Simulation summary

Crystal, Symmetry, System, Method, Remark, Result
Zn2La2CuAgP4, Cm, -, MACE-MPA-0 (machine-learned potential), without LO-TO splitting, highest optical phonon frequency at Γ 303 cm⁻¹
rhombohedral GaPd2La, No. 166, with the lattice vectors of LaNi2Ga, MACE-MPA-0 (machine-learned potential), -, lowest optical-branch frequency at the BZ center (negative for an imaginary mode) 96.52 cm⁻¹
tetragonal HgCuAgGeTe4, No. 82, -, HSEsol, -, theoretical minimum vertical band gap 0.281 eV
trigonal Ga4Te3Se, No. 156, at p = 3 GPa, rVV10, -, mean atomic volume 27.8 Å3/atom
hexagonal WRuTiN3, No. 174, -, PBEsol, -, mean atomic volume 9.7 Å3/atom
cubic Cr4ZrHf, No. 216, -, HSE06, -, formation energy from the elements 0.72 eV/atom
tetragonal Al6RhBa, No. 123, -, rSCAN, -, DOS within ~0.2 eV of EF 0.362 states/eV per atom
hexagonal Zn2Na2PAs, No. 187, -, WC, doubtful, harmonic mean of the directional hole effective masses 0.129 m_e
orthorhombic ZrY3N4, No. 65, -, PET-OMat-S (machine-learned potential), -, mean atomic volume 13.9 Å3/atom
monoclinic MgHg2CdSSe3, No. 6, -, PET-OMat-S (machine-learned potential), -, bulk modulus 45 GPa
Fe7Al2, P-3m1, +3.6% biaxial strain in the (0001) plane, EAM (force field), -, mean atomic volume 13.1 Å3/atom
orthorhombic Pb2BaS3, No. 71, -, PBEsol, without LO-TO splitting, highest optical phonon frequency at Γ 223 cm⁻¹
trigonal BiIn4, No. 164, uniaxial [1-100] strain of +1.6%, r²SCAN+SOC, -, mean atomic volume 28.1 Å3/atom
trigonal HfTe2 (hafnium(IV) telluride), No. 164, at p = 1 GPa, HSE06+D3(BJ), -, DOS within ~0.2 eV of EF 0.188 states/eV per atom; average Fermi velocity 5.057 10⁵ m/s
trigonal Cd3ZnTe4, No. 156, -, PET-OMAD-S+D3(BJ) (machine-learned potential), -, bulk modulus 46 GPa
tetragonal Hg4ZnS4Te, No. 82, -, rSCAN, -, theoretical band gap Eg 0.15 eV
hexagonal MnCoGe, P63/mmc, -1.5% uniaxial strain along [11-20], PBEsol+DMFT, -, largest screened d-shell local moment in the paramagnetic phase 3.119 μB; largest equal-time local magnetic moment of any d shell 3.365 μB
rhombohedral PtMg2Ba, No. 160, -, WC, -, DOS within ~0.2 eV of EF 0.616 states/eV per atom; average Fermi velocity 4.599 10⁵ m/s
HfNb3PtIn, P1, -, BLYP, -, DOS within ~0.4 eV of EF 0.815 states/eV per atom
rhombohedral Sr2SSe, No. 166, -, HISS+SOC, -, theoretical minimum vertical band gap 4.011 eV
IrRhAl2, Fm-3m, -, HSE06, -, formation energy from the elements -1.26 eV/atom
Cs4AuCl3, Pm-3m, -, BEEF-vdW, -, mean atomic volume 47.6 Å3/atom
orthorhombic TaWGeSi3, No. 38, -, PBEsol, -, resistivity ρ at 300 K 13.2 μΩ-cm
tetragonal BeMgGe2As4, No. 82, -, r²SCAN, -, density 4.475 g cm⁻³; mean distance to the closest neighbouring atom 2.368 angstrom; cell parameter a 5.635 angstrom; lattice constant c 11.18 angstrom; avg. NN distance at the Ge site (4 neighbors) 2.448 angstrom